{"compound": "KSn₃P₃ (potassium tin phosphide)", "space_group": "#62", "system": "uniaxial ε_[010] = -3.6%, ε⊥ = 0", "method": "PBE", "remark": "doubtful", "strain energy per atom [meV per atom]": 9.983}
{"compound": "InGaSc2N4", "space_group": "R3m", "system": "+1.5% biaxial strain in the (0001) plane", "method": "PBE", "conduction-band effective mass [m0]": 0.19}
{"compound": "GeO2", "space_group": "Fm-3m", "method": "RPBE", "remark": "doubtful: it includes the strain energy of another functional's geometry", "total energy with respect to the Pccn structure [meV per atom]": 727.8}
{"compound": "θ-dinickel silicide", "method": "PBEsol", "mass density [g/cm³]": 7.580, "mean distance to the closest neighbouring atom [Å]": 2.309, "cell parameter a [Å]": 3.870, "lattice parameter c [Å]": 4.914, "d_avg (Ni site to first-shell neighbours) [Å]": 2.497, "experiment": "density = 7.88 g/cm³ (θ, hexagonal, X-ray), a = 3.797, c = 4.898 Å (NiAs type)"}
{"compound": "palladium ditelluride (PdTe₂)", "space_group": "#164", "method": "LDA", "basal-plane resistivity scaling figure of merit (ρ0λ) [10⁻¹⁶ Ω m²]": 11.90, "(ρλ)_c [10⁻¹⁶ Ω m²]": 13.13}
{"compound": "Ge4TeSe3", "space_group": "R3m", "system": "at 4 GPa", "method": "PET-OMAD-S (machine-learned potential)", "remark": "without LO-TO splitting", "highest-frequency Γ mode without LO–TO splitting [cm^-1]": 163}
{"compound": "In₂GaSe₂S", "system": "nanosheet, +1.5% uniaxial strain along the shortest lattice vector", "method": "PBEsol", "computed bandgap [eV]": 1.50}
{"compound": "LaLuAl2O6", "space_group": "I-42m", "system": "-0.75% biaxial strain in the (001) plane", "method": "PBE", "average volume per atom [Å³ per atom]": 10.5}
{"compound": "SnSi₄Ge₅", "space_group": "#160", "system": "(0001) in-plane biaxial strain of -1%", "method": "MACE-MPA-0 (machine-learned potential)", "average volume per atom [Å³ per atom]": 22.8}
{"compound": "WMoS₂Se₂", "space_group": "#187", "method": "PBE", "directionally averaged hole effective mass (harmonic mean) [m0]": 0.730}
{"compound": "AsSbSe₂Te", "space_group": "#10", "method": "PET-MAD-S 1.6+D3(BJ) (machine-learned potential)", "average volume per atom [Å³ per atom]": 26.6}
{"compound": "Lu₄AlNbO₁₀ (lutetium aluminum niobium oxide)", "space_group": "#9", "system": "(100) in-plane biaxial strain of -3.6%", "method": "r²SCAN", "remark": "doubtful", "directionally averaged hole effective mass (harmonic mean) [m0]": 4.389}
{"compound": "lithium strontium orthosilicate (Li₂SrSiO₄)", "space_group": "#152", "system": "at 5 GPa", "method": "rigid-ion Morse (force field)", "average volume per atom [Å³ per atom]": 11.1}
{"compound": "W2Mo2Se5Te3", "space_group": "P3m1", "system": "+1.2% shear strain between [11-20] and [1-100]", "method": "LDA", "remark": "doubtful: the gap is so narrow that the bands may be inverted", "directionally averaged hole effective mass (harmonic mean) [m0]": 1.209}
{"compound": "Ga₂NBr", "space_group": "#156", "method": "PBE", "computed bandgap [eV]": 0.19}
{"compound": "hexagonal diamond elemental silicon", "system": "(10-10) in-plane biaxial strain of -0.5%", "method": "PBEsol", "lowest zone-center optical phonon frequency (negative if imaginary) [cm^-1]": 90.56}